First-principles data

Compound  Space group  measured  Theory  Result
Ti3MnCu2Al3  P-62m, #189  -  r2SCAN  Mn quadrupolar coupling magnitude 21.3 MHz; highest zero-field quadrupole resonance frequency of the Mn nuclei 6.40 MHz; electric field gradient V_zz at Cu -0.13 ×10²¹ V/m²; Cu-site field-gradient asymmetry parameter 0.00; Cu quadrupolar coupling magnitude 0.669 MHz; highest zero-field quadrupole resonance frequency of the Cu nuclei 0.335 MHz
TlAg2MoBr8  P-1  -  r2SCAN+U+rVV10  m_h at 2° to [001] 1.6 m_e; hole effective mass m_h* at 23° to the [110] axis 4.4 m_e; hole effective mass m_h* at 19° to the [1−10] axis 5.2 m_e
Mg3Au4Al7  C2/m  -  r2SCAN  unscreened free-electron (Drude) plasma energy 5.62 eV; minimum unscreened plasma energy over polarizations 4.83 eV; lowest plasmon frequency 14.65 eV; plasmonic figure of merit −ε′/ε″ at 633 nm 0.54; solar absorptance of an opaque sample 27 %; fraction of daylight transmitted by a 10-nm-thick film 16 %
Nb4AuSnC2  P-6m2, #187  -  r2SCAN  absorptive part of the interband relative permittivity at 0.5 eV 62; absorptive part of the interband relative permittivity at 0.75 eV 67; absorptive part of the interband relative permittivity at 1 eV 48; absorptive part of the interband relative permittivity at 1.25 eV 49; absorptive part of the interband relative permittivity at 1.5 eV 35; absorptive part of the interband relative permittivity at 2 eV 16
Mg2AuIn8  P4/mmm, #123  -  r2SCAN  volume-specific absorption cross-section σ_abs/V of a small sphere in H₂O (400–700 nm) 4.6 μm²/μm³; volume-specific absorption cross-section σ_abs/V of a small sphere in H₂O (700–1350 nm) 1.3 μm²/μm³
PaOBr2  R3m, #160  -  r2SCAN+rVV10  electric field gradient V_zz at O -2.09 ×10²¹ V/m²; O-site field-gradient asymmetry parameter 0.00; O quadrupolar coupling magnitude 1.29 MHz; highest zero-field quadrupole resonance frequency of the O nuclei 0.387 MHz
Mn3O4F2  C2/m, #12  -  r2SCAN+U  width of the fully spin-polarized energy window below the VBM 0.04 eV; energy separation between the spin-up and spin-down conduction band minima 1.44 eV
SrPt2InGe  P4/nmm, #129  -  r2SCAN  Re(ε) at 633 nm -8.9; dielectric loss factor ε″ at 633 nm wavelength 11
MnFeNiAl  F-43m, #216  -  r2SCAN  Re(ε) at 633 nm 3.5; dielectric loss factor ε″ at 633 nm wavelength 24
Y10Si6B  P-31m  -  r2SCAN  density of electronic states at ε_F 0.44 per eV per atom
Y3In4Ge  I4/mcm, #140  -  r2SCAN  ⟨q_Bader⟩(Y) 1.56 e; ⟨q_Bader⟩(In) -0.79 e; ⟨q_Bader⟩(Ge) -1.51 e
copper antimony diselenide (CuSbSe2)  R3m, #160  CuSbSe2 (Pnma): band gap = 1.09 eV  HSE06  calculated E_g 0.0 eV
RbAgHfF6  P-31c  -  r2SCAN  electric field gradient V_zz at Rb 0.21 ×10²¹ V/m²; Rb-site field-gradient asymmetry parameter 0.00; Rb quadrupolar coupling magnitude 0.665 MHz; highest zero-field quadrupole resonance frequency of the Rb nuclei 0.332 MHz; electric field gradient V_zz at Ag 3.64 ×10²¹ V/m²; Ag-site field-gradient asymmetry parameter 0.00
D03 Fe3Ge  -  -  r2SCAN  density of electronic states at ε_F 0.71 per eV per atom
AgPb(BF4)F2  P1, #1  -  r2SCAN+rVV10  energy separation ΔE to the next valence band 0.58 eV
K2UZr2Se6  C2/m, #12  -  r2SCAN+rVV10  orbital-resolved DOS at E_F for U 6d (eV⁻¹ per U atom) 0.52; orbital-resolved DOS at E_F for U 5f (eV⁻¹ per U atom) 0.42; orbital-resolved DOS at E_F for Zr 4d (eV⁻¹ per Zr atom) 1.07; orbital-resolved DOS at E_F for Se 4p (eV⁻¹ per Se atom) 0.088